Compound	System	Functional	Remark	Reaction energy with each species adsorbed separately [eV]
loss of one H atom from adsorbed C₂H₄ to the Mo(110) surface, leaving CH₂CH* and H*, at an oxygen precoverage of 8.0 atoms per nm²	1.12 nm² cell	rev-vdW-DF2	not checked against measurements; the layer rearranges into a higher form than its reference, and a lower one may exist	0.11
the reaction cyclo[C(CH2CH3)(O)CHCHCHCH]* + O* → cyclo[C(CH2CH3)(O)CCHCHCH]* + OH* on Ru(10-15)	-	rev-vdW-DF2	not checked against measurements	0.25